{"formula": "GaAl7N8", "sg": "Cm", "case": "Nb on Al's site, an ordered alloy, on the 4b site with 4 N neighbours at a mean 1.89 Å", "xc": "hybrid DFT (HSE06)", "highest stable charge [e]": 2}
{"formula": "ordered ZnSe0.25S0.75", "sg": "P-43m", "case": "B dopant on a Zn site, an ordered alloy", "xc": "hybrid DFT (HSE06)", "remark": "this method missed its lab check", "highest stable charge [e]": 1}
{"formula": "adsorbed In atom on suspended single-layer penta-PdSe2", "xc": "dielectric-dependent range-separated hybrid r2SCAN", "highest stable charge [e]": 1, "lowest stable charge [e]": -1}
{"formula": "tetragonal HfO2", "case": "Li dopant on a Hf site", "xc": "hybrid DFT (HSE06)", "remark": "a further charge may be stable", "highest stable charge [e]": 2, "lowest stable charge [e]": -3}